Calculated properties

[PBE+D3(BJ)] SnSSe (space group P3̄m1, trigonal) (remark: without LO-TO splitting): maximum zone-center phonon frequency (no LO-TO splitting) = 321 1/cm
[PBE+SOC] Li-Ag-Al compound LiAg₂Al (space group P4/mmm, tetragonal), +1% (001) biaxial strain: D(E) averaged from about 0.2 eV below to about 0.2 eV above E_F = 0.258 states/eV per atom, ⟨v_F⟩ = 11.96 10⁵ m/s
[HSE06@PBE] LiBiO2 (space group I41/amd): theoretical band gap E_g = 1.1 eV
[DFT (PBEsol)] Cd₄Sb₂Se (space group P6̄m2, hexagonal): heat of formation = 0.0 eV per atom
[DFT (PBE)] zinc-blende Si₀.₅Ge₀.₅ (space group F4̄3m, cubic): unit-cell parameter a = 5.613 Å, calculated density = 3.784 g cm⁻³, average nearest-neighbor distance = 2.430 Å, d_min(Si–first shell) = 2.430 Å, longest center-to-vertex distance in the Si coordination polyhedron = 2.430 Å
[DFT (r2SCAN)] AlPO₄ (space group I4̄, tetragonal) (remark: doubtful): reciprocal of the direction-averaged inverse hole effective mass = 4.052 mₑ
[r2SCAN+D3(BJ)] tungsten molybdenum vanadium sulfide (WMo₂VS₈) (space group Imm2, orthorhombic), -3.6% (010) biaxial strain: longest center-to-vertex distance in the S coordination polyhedron = 2.378 Å, perpendicular strain ε_⊥ along the (010) normal = 1.265 %
[DFT (PBE)] Mg2SnSiAs4 (space group C2): average distance from the As site to its first coordination shell = 2.469 Å
[DFT (PBE)] Fe5B2Si (space group I4/mcm), -0.8% biaxial strain in the (001) plane: unit-cell parameter a = 5.463 Å, unit-cell parameter c = 10.38 Å, calculated density = 7.050 g cm⁻³, average nearest-neighbor distance = 2.094 Å, d_min(Si–first shell) = 2.350 Å, longest center-to-vertex distance in the Si coordination polyhedron = 2.596 Å; vs lab value: unstrained Fe5B2Si (Cr5B3 type, I4/mcm): a = 5.54, c = 10.32 Å
[DFT (PBEsol)] InZnSiN₃ (space group Cc, monoclinic), +2.4% (001) biaxial strain: V/N = 12 Å^3/atom
[DFT (r2SCAN)] Mg-Ni-Cd-Zn compound Mg₂NiCd₂Zn (space group F222, orthorhombic), +2% axial strain in the [100] direction: D(E) averaged from about 0.4 eV below to about 0.4 eV above E_F = 0.284 states/eV per atom, strain energy = 0.987 meV/atom, stress along the uniaxial loading direction (positive for tension) = 1.266 GPa
[DFT (PBE)] BC2N (space group Pmm2), -2.25% biaxial strain in the (100) plane: longest center-to-vertex distance in the C coordination polyhedron = 1.558 Å, perpendicular strain ε_⊥ along the (100) normal = 0.426 %